[r2SCAN+D3(BJ)] p-chloranil (C6Cl4O2), +4.5% (001) biaxial strain: strain energy = 2.342 meV/atom, average in-plane stress (tensile positive) = 0.429 GPa
[HSE06] PbS (Cmcm), at 6 GPa: calculated band gap Eg = 1.38 eV; vs observed: PbS (phase not stated) at ambient pressure: band gap = 0.41 eV (bulk value)
[HISS] LaMnSbO6 (P312, no. 149), +2% (0001) biaxial strain: calculated band gap Eg = 4.55 eV
[PBEsol] BaCaZnP2 (Cmc21, no. 36): hole effective mass mh* harmonically averaged over directions = 0.560 m₀
[HSE06] lanthanum gadolinium oxide (LaGdO3) (P2/c, no. 13) (remark: doubtful): hole effective mass mh* harmonically averaged over directions = 1.179 m₀
[AM05] Ba2Cd4InSi3 (P-4m2), on the lattice of Ba2Ag4InSi3: DOS within ~0.2 eV of EF = 0.299 states/eV per atom
[WC] beta-berlinite (aluminium phosphate) (remark: doubtful: it includes the strain energy of another functional's geometry): formation enthalpy = -2.61 eV per atom; vs observed: AlPO4 (phase not stated): formation enthalpy = -1733.8 kJ/mol (single crystal, 298 K)
[PET-OMat-S (machine-learned potential)] CoPt3Al12 (P4/mmm, no. 123): Voigt–Reuss–Hill shear modulus = 35.87 GPa, Hill-averaged Young's modulus = 98.96 GPa, elastic stiffness coefficient c11 = 219.9 GPa, elastic stiffness coefficient c12 = 94.87 GPa, elastic stiffness coefficient c13 = 96.52 GPa, elastic stiffness coefficient c33 = 214.8 GPa